When niobium nitride (#225) ([111] tensile test under a steady hydrostatic tensile preload of 2 GPa, otherwise free to deform, stress and strain zeroed after preloading) is calculated with r2SCAN meta-GGA (remark: in r2SCAN the structure is unstable, or nearly so, even before it's strained), the lateral strain ε_lat normal to the plane containing the load axis and [1-10] at 30% longitudinal tensile strain is -7.7 %, the lateral strain ε_lat normal to the plane containing the load axis and [1-10] at 32.5% longitudinal tensile strain is -8.0 %, the lateral strain ε_lat normal to the plane containing the load axis and [1-10] at 35% longitudinal tensile strain is -8.2 %, the lateral strain ε_lat normal to the plane containing the load axis and [1-10] at 37.5% longitudinal tensile strain is -8.3 %, the lateral strain ε_lat normal to the plane containing the load axis and [1-10] at 40% longitudinal tensile strain is -8.4 % and the lateral strain ε_lat normal to the plane containing the load axis and [1-10] at 42.5% longitudinal tensile strain is -8.4 %.
When the reaction SbH2* → SbH* + H* (decomposition of an adsorbed fragment; the group's H moves to a surface Ge atom that is bonded to its site, and its Sb atom bonds to a surface Ge atom that is bonded to its site) at neighbouring atoms of two dimers in one row (Ge-SbH2 and Ge-H) on (001)-(2×1) surface of Ge, clean away from the reaction site (in-plane supercell area 2.56 nm²) is calculated with RPBE//r²SCAN+rVV10 (remark: not checked against measurements), the ΔE_r (product at best site found) is -0.09 eV.
We ran HSE06 hybrid DFT on a vacant O site next to a substitutional Ga impurity at the Hf site (Va_O–Ga_Hf) in HZO (#7) (on the O sublattice with 2 Hf and 1 Zr neighbours, average bond length 2.11 Å, total magnetization 0 μB for q = -1 and 1 μB for q = -2) (remark: such energies were too low in their lab check) and found that its vertical absorption energy for exciting an electron from the defect at charge -2 to the conduction band is 1.40 eV.
We ran LAK on r²SCAN geometries on Sb-doped InP (F-43m, 3.1×10²⁰ cm⁻³, 1.56% of P sites substituted) (ordered neutral dopants, r2SCAN+rVV10 lattice parameters of the pristine host, spin-orbit coupling neglected) (remark: not checked against measurements) and found that its computed host E_g without dopants is 1.599 eV and its computed E_g between filled and empty bands (doped supercell, sampled k-points) is 1.564 eV.